{"formula": "ordered Cd0.5Zn0.5Se", "sg": "P3m1", "xc": "PET-OMat-S (machine-learned potential)", "energy relative to the P-4m2 structure [meV/atom]": 12.20}
{"formula": "niobium tungsten sulfide (NbWS4)", "sg": "P-6m2", "case": "under biaxial strain of +4.5% in the (0001) plane", "xc": "GFN1-xTB (tight binding)", "remark": "without LO-TO splitting", "highest zone-center phonon [cm⁻¹]": 401}